Computed values

monoclinic ordered Sn$_{0.75}$Ge$_{0.25}$ in C2/m, no. 12, uniaxial strain ∥ [100]: +1.5% by DFT-PBE -> D(E) averaged from about 0.2 eV below to about 0.2 eV above E$_F$ 0.453 states/eV per atom